Calculated properties

Q: What does r2SCAN+rVV10 give for the tetragonal (P42/nmc) phase of HfO$_2$ doped with Pr on 6.25% of cation sites, with 1.56% of the O sites vacant for charge compensation (cell and ions relaxed to zero stress, single Hf$_{30}$Pr$_2$O$_{63}$ SQS cell) (remark: the tetragonal cell is distorted, and is tetragonal only on average)?
A: The mean bond length of O is 2.141 Å.

Task: estimate the r2SCAN+rVV10 result for the tetragonal (P42/nmc) phase of HfO$_2$ doped with Y on 6.25% of cation sites, with 1.56% of the O sites vacant for charge compensation (epitaxially strained to the (111) plane of the polar phase at +1% biaxial strain, in its own lowest-energy orientation, single Hf$_{30}$Y$_2$O$_{63}$ SQS) (remark: the tetragonal cell is distorted, and is tetragonal only on average).
Answer: mean bond length of O 2.140 Å

Task: estimate the r2SCAN+rVV10 result for tetragonal (P42/nmc) HfO2 with Y on 6.25% of the cation sites and Nb on 6.25% of the cation sites (clamped to the polar phase's (001) plane at -2% biaxial strain, in its own lowest orientation, one quasi-random Hf28Y2Nb2O64 cell) (remark: the tetragonal cell is distorted, and is tetragonal only on average).
Answer: mean bond length of O 2.111 Å

Q: What does r2SCAN+rVV10 give for tetragonal (P42/nmc) HfO2 with Al on 3.12% of the cation sites, Sc on 3.12% of the cation sites and compensating vacancies on 1.56% of the O sites (stress-free, one quasi-random Hf30AlScO63 cell) (remark: the tetragonal cell is distorted, and is tetragonal only on average)?
A: The mean bond length of O is 2.117 Å.

Q: What does r2SCAN+rVV10 give for the tetragonal (P42/nmc) phase of Hf$_{0.5}$Zr$_{0.5}$O$_2$ doped with Eu on 6.25% of cation sites, with 1.56% of the O sites vacant for charge compensation (cell and ions relaxed to zero stress, single Hf$_{15}$Zr$_{15}$Eu$_2$O$_{63}$ SQS cell)?
A: The mean bond length of O is 2.153 Å.